DFT results

Cd₂Zn₂S₃Se [Pmm2] / mBJ / computed band gap: 2.60 eV
Ti₂Zr₃WC₃ [P3m1], cell parameters taken from Ti₂Ta₃WC₃ / HSE12s+SOC / computed band gap: 0.00 eV
O1-NiO₂ [P-3m1] / LDA (VWN) / computed band gap: 0.86 eV
CoSb2 [I4/mcm] / hybrid DFT (HSE06) / computed band gap: 0.00 eV [observed: CoSb2 (P21/c): band gap = 0.17 eV (thermal gap)]